We ran r2SCAN+rVV10 on TcC3O3Cl (No. 217) and found that its theoretical minimum direct band gap is 3.33 eV.
When ThRe4P2 (No. 65) is calculated with r2SCAN, the average interband ε₂ between 800 and 2500 nm is 15.